First-principles data

Q: What does r²SCAN give for [1-210] symmetric tilt grain boundary with (10-11) boundary plane in hcp Ru?
A: The r_void,max (void center to nearest nucleus) is 1.89 angstrom.

Q: What does rev-vdW-DF2//r²SCAN+rVV10 give for a full inhibitor layer of 1,2,4-triazole (bound by triazole + OH* → C2H2N3* + H2O) on a-SiO2 with a surface OH coverage of 4.1 per nm² (supercell area 1.45 nm², surface density 3.4 molecules per nm²) (remark: r2SCAN+rVV10 missed its lab check on layers' densities and losses; one patch of a glass that a learned potential made; the full layer is unfavourable at 200 °C and 100 Pa; the slab has a lower form; this layer may not form)?
A: The mean ΔE_r per molecule is 0.48 eV and the reaction energy for re-adsorption of the most weakly bound molecule is 0.63 eV.